First-principles data

According to PBEsol, a neutral P vacancy (site 4 of 5) in Ga2Al3P5 (Cm) (30-atom cell) has a calculated width of the largest electronic gap close to E$_{F}$ of 1.027 eV and a calculated energy gap between occupied and unoccupied states of 0.000 eV.
According to PBE, marcasite-type RuSb$_{2}$ (with +0.8% equibiaxial strain applied parallel to (001)) has a calculated energy gap between occupied and unoccupied states of 0.028 eV.
According to PW91, a (001)-oriented body-centered tetragonal In surface (t$_{film}$ = 9.1 Å) (remark: doubtful: it includes the strain energy of another functional's geometry) has a surface energy per unit area of 0.4 J/m2. Measurements on In (I4/mmm) find a mean surface energy of 0.674 J/m² (high temperature, near melting point).
At the HSE06 level, the neutral oxygen vacancy in a sheet of Hf1 O2 (supercell of 36 atoms) (remark: doubtful) shows an ionization energy of 5.2 eV.
At the PBE level, neutral hafnium on the beryllium site (site 6 of 10) in Be24 Hf1 Mn1 (C2/m, monoclinic) (26-atom simulation cell, with respect to the elemental phases) shows an E$_{f}$ of 0.6 eV.
At the BLYP level, a (10$\bar{1}$0)-oriented hexagonal diamond Si surface (slab thickness 16.6 Å, H-passivated) shows an electron affinity (EA) of 3.5 eV.
According to r2SCAN, a nanosheet of Mo1 Te4 W1 (Cm, monoclinic) (thickness of 2 layers) has a calculated band-gap energy of 1.1 eV.
At the LDA level, a boron-on-nitrogen substitution (site 1 of 3) in C1 N3 Zr6 (R3, rhombohedral) (1 out of 9) shows an electronic density of states near the Fermi level (within about 0.4 eV) of 0.588 states/eV per atom.
According to PBEsol, a (10$\bar{1}$0)-oriented Mo1 N2 Ta1 surface (P$\bar{3}$m1, trigonal) (t$_{film}$ = 5.0 Å) has a mean distance to the closest neighbouring atom of 2.105 Å, a vertical distance between the film's topmost and bottommost nuclei of 3.747 Å and a shortest interatomic contact of 2.094 Å.
According to PBEsol, Al4 In1 O12 Y3 (R3, rhombohedral) has a cell volume per atom of 11 Å³ per atom.
At the HSE06 level, a (11$\bar{2}$0)-oriented Al1 Ga3 In1 P5 surface (R3m, rhombohedral) (t$_{film}$ = 7.8 Å) shows a calculated minimum vertical band gap of 2.382 eV.
According to PBEsol, a neutral Mo vacancy in TiMo (Cmmm) (32-atom cell) has an electronic density of states near the Fermi level (within about 0.4 eV) of 1.112 states/eV per atom.
According to PET-MAD-S 1.6 (machine-learned potential), a (010)-oriented Ge2 Si2 Ta1 W1 surface (Amm2, orthorhombic) (t$_{film}$ = 4.6 Å) has a surface energy per unit area of 1.8 J/m2.
At the PBE level, a (100)-oriented O1 Rb1 surface (Immm, orthorhombic) (t$_{film}$ = 8.3 Å) shows an electron affinity (EA) of 1.0 eV.
At the PBE level, a (010)-oriented Pb2 S3 Sn1 surface (P2$_{1}$/m, monoclinic) (t$_{film}$ = 6.3 Å) shows a surface energy per unit area of 0.4 J/m2.
According to PBEsol, a neutral N interstitial in β-Ge3N4 (P63/m) (28-atom cell) has a calculated width of the largest electronic gap close to E$_{F}$ of 0.293 eV and a calculated energy gap between occupied and unoccupied states of 0.293 eV.
At the HSEsol level, Al3InP2Sb2 (Cm) shows a calculated minimum vertical band gap of 1.635 eV.
According to r2SCAN, Mo1 Nb1 Se2 Te2 (P$\bar{6}$m2, hexagonal) has an electronic density of states near the Fermi level (within about 0.4 eV) of 0.494 states/eV per atom.
According to PET-MAD-S 1.6 (machine-learned potential), Au3 Bi1 (Pmmn, orthorhombic) (remark: doubtful: it relaxed to a cell whose proportions differ from the given one's by over 8%) has a cell volume per atom of 21 Å³ per atom.
At the PBE level, the neutral gallium vacancy in CsGaS$_{2}$-mC16 (C2/c, monoclinic) (32-atom simulation cell, with respect to the elemental phases) shows an E$_{f}$ of 4.0 eV.
According to rev-vdW-DF2, a nanosheet of Mo1 S3 Se3 W2 (Cm, monoclinic) (number of layers: 1) (remark: doubtful) has an electron affinity (EA) of 4.0 eV.
According to MACE-MPA-0 (machine-learned potential), C3 Ge1 Si3 Sn1 (Pmm2, orthorhombic) has a cell volume per atom of 14 Å³ per atom.
At the MACE-MPA-0 (machine-learned potential) level, a (10$\bar{1}$1)-oriented PbSb2O6-type SrSb$_{2}$O$_{6}$ surface (P$\bar{3}$1m, trigonal) (t$_{film}$ = 7.0 Å) shows a surface energy per unit area of 0.9 J/m2.
At the PBE level, a (11$\bar{2}$0)-oriented Fe1 Sb1 surface (P6$_{3}$/mmc, hexagonal) (t$_{film}$ = 4.0 Å) shows a magnetization M of 0.9 μB/atom.